We ran GGA-PBEsol on body-centered cubic K and found that its density of states within about 0.2 eV of the Fermi energy is 0.727 states/eV per atom, its average Fermi velocity is 8.380 10⁵ m/s, its shear modulus (VRH average) is 1.38 GPa, its modulus of elasticity (Hill average) is 3.70 GPa and its elastic stiffness constant C44 is 3.02 GPa. Experimentally, K (Im-3m) has a shear modulus of 1.3 GPa (bcc), a Young's modulus of 3.53 GPa (bcc) and a C44 of 1.9 GPa (bcc, 298 K).
We ran GGA-PBE on TiHf2N3 in P-3m1 and found that its density of states within about 0.2 eV of the Fermi energy is 0.354 states/eV per atom.